InAl4Sb5 (I-4), (100) surface, 14.8 Å film by HSE06 → ionization potential 4.93 eV
W2Mo3S9Se, sheet by r2SCAN (remark: doubtful) → ionization potential 5.87 eV
potassium cuprate(III) (No. 63), (100) surface, 11.2 Å thick by PBEsol → ionization potential 3.78 eV
orthorhombic perovskite barium hafnium sulfide(001), 13.8 Å thick by SG4 → ionization potential 5.63 eV
magnesium titanate(100) (No. 2), 10.0 Å thick by r2SCAN → ionization potential 5.83 eV
ordered Mg0.5Zn0.5Te(010) (No. 33), 13.3 Å thick by HSE06 → ionization potential 6.09 eV
Cd2ZnSeTe2(100) (No. 119), 8.8 Å thick by TASK → ionization potential 5.57 eV
Pb2SSe (I41/amd), (001) surface, 9.0 Å film by PBEsol → ionization potential 4.36 eV
Al2SSe2(110) (No. 44), 10.8 Å thick by LDA → ionization potential 6.53 eV
Tl3OAt(11-20) (No. 194), 10.8 Å thick by PBEsol → ionization potential 4.66 eV
AgCuF6(10-10) (No. 148), 4.5 Å thick by r2SCAN → ionization potential 9.22 eV
Mg2HfO4 (C2/m), (110) surface, 12.6 Å film by LAK → ionization potential 5.93 eV